Within MACE-MPA-0 (machine-learned potential), rhombohedral TiSiO₄ in #166 is found to have a V/N of 20.6 Å³/atom.